First-principles data

hydroxylated α-cristobalite SiO2(101) (single silanols, 4.9 OH/nm²), reaction O-AlMeCl* + N2H4 → O-AlCl(NHNH2)* + CH4 (co-reactant's ligand exchange; following O-H* + AlMe2Cl → O-AlMeCl* + CH4; the grafted Al is bonded to one O and one OH of the surface), 1.63 nm² cell; transition-state theory on HSE06-D3(BJ)//r2SCAN+rVV10 (remark: r2SCAN+rVV10 missed its lab check on barriers; a lower path may exist); log10 of the barrier-crossing rate in s⁻¹ per vacant site from the gas phase at 300 °C and 1 Torr 0.3; log10 of the barrier-crossing rate in s⁻¹ per vacant site from the gas phase at 400 °C and 1 Torr 0.4; log_10 k(100 °C) for barrier crossing by the adsorbed reactant (k in s⁻¹) -5.5; log_10 k(200 °C) for barrier crossing by the adsorbed reactant (k in s⁻¹) -1.9; log_10 k(300 °C) for barrier crossing by the adsorbed reactant (k in s⁻¹) 0.5; log_10 k(400 °C) for barrier crossing by the adsorbed reactant (k in s⁻¹) 2.1
H/Ge(111) at a coverage of one H on every top-layer Ge atom, etch step (*Ge)SiF3 + HCl(g) → *GeH + SiClF3(g) (HCl breaking the last Si-Ge back bond), 1.25 nm² cell; transition-state theory on HSE06-D3(BJ)//r2SCAN+rVV10 (remark: r2SCAN+rVV10 missed its lab check on barriers); log₁₀ of the barrier-crossing rate (s⁻¹ per free site) from the gas phase at 25 °C and 1 Torr -20.9; log₁₀ of the barrier-crossing rate (s⁻¹ per free site) from the gas phase at 250 °C and 1 Torr -10.8; log₁₀ of the barrier-crossing rate (s⁻¹ per free site) from the gas phase at 600 °C and 1 Torr -5.3; log10 of the forward rate constant (s⁻¹) at 25 °C, starting from the adsorbed reactant -15.2; log10 of the forward rate constant (s⁻¹) at 250 °C, starting from the adsorbed reactant -3.8